First-principles data

At the rev-vdW-DF2 level, an ordered monolayer of the phosphonic acid C11H23O3P (R-PO(OH)2 → RPO3H* + ½ H2, R = undec-10-enyl) on adsorbate-free Ta(110) surface (1-molecule cell, 4.35 molecules/nm²) shows a tail gauche bond count of 0 per cell, a number of adsorbate–surface bonds averaged over the molecules of 2 per molecule and an average adsorbate–substrate bond length d(O–Ta) of 2.13 Å.

According to rev-vdW-DF2, an ordered monolayer of the thiol C12H26S (R-SH → RS* + ½ H2, R = dodecyl) on adsorbate-free ZrN(100) (2-molecule cell, 3.82 molecules/nm²) has a tail gauche bond count of 0 per cell, a number of adsorbate–surface bonds averaged over the molecules of 2 per molecule and an average adsorbate–substrate bond length d(S–Zr) of 2.74 Å.

At the rev-vdW-DF2 level, an ordered monolayer of the amine C4H11N (R-NH2 → RNH2*, R = butyl) on adsorbate-free TiN(100) (1-molecule cell, 3.74 molecules/nm²) shows a tail gauche bond count of 0 per cell, a number of adsorbate–surface bonds averaged over the molecules of 1 per molecule and an adsorbate–surface N–Ti bond length of 2.36 Å.

According to rev-vdW-DF2, an ordered monolayer of the carboxylic acid C13H26O2 (R-COOH → RCOO* + H*, R = dodecyl, H* on a surface anion) on wurtzite ZnO, clean (10-10) surface (1-molecule cell, 2.98 molecules/nm²) has a tail gauche bond count of 0 per cell, a number of adsorbate–surface bonds averaged over the molecules of 2 per molecule and an average adsorbate–substrate bond length d(O–Zn) of 2.01 Å.

According to rev-vdW-DF2, an ordered monolayer of the alcohol C8H18O (R-OH → RO* + H*, R = octyl, H* on a surface anion) on clean hexagonal La2O3(0001) slab (2-molecule cell, 4.99 molecules/nm²) (remark: includes a rearrangement of the surface) has a tail gauche bond count of 0 per cell, a number of adsorbate–surface bonds averaged over the molecules of 3 per molecule and an average adsorbate–substrate bond length d(O–La) of 2.63 Å.

According to rev-vdW-DF2, an ordered monolayer of the carboxylic acid C19H38O2 (R-COOH → RCOO* + H*, R = octadecyl, H* on a surface anion) on adsorbate-free rutile-type SnO2(110) (1-molecule cell, 2.33 molecules/nm²) (remark: sensitive to the slab's thickness) has a tail gauche bond count of 0 per cell, a number of adsorbate–surface bonds averaged over the molecules of 2 per molecule and an average adsorbate–substrate bond length d(O–Sn) of 2.17 Å.

According to rev-vdW-DF2, an ordered monolayer of the carboxylic acid C13H26O2 (R-COOH → RCOO* + H*, R = dodecyl, H* on a surface anion) on bare tetragonal SrTiO3(001), TiO2-ended (3-molecule cell, 4.95 molecules/nm²) has a tail gauche bond count of 0 per cell, a number of adsorbate–surface bonds averaged over the molecules of 1.33 per molecule and an average adsorbate–substrate bond length d(O–Ti) of 2.01 Å.